bilayer of α-In2Se3 (fourfold side down) on α-In2Se3 (fourfold side up) midway between AcBbA BcCaB and AcBbA CaAbC stacking, under a vertical pressure of 8 GPa, sites lettered from the bottom, anions in capitals by optB86b-vdW (remark: not checked against measurements; a layer's own planes slip at some shifts, so it may keep its form only by symmetry; the stacking is a saddle in r2SCAN+rVV10 once the layers' own planes may shear; sensitive to the choice of valence shells) => energy (enthalpy) relative to AcBbA BcCaB stacking 88.67 meV per unit cell, interlayer distance between facing atomic planes 2.452 Å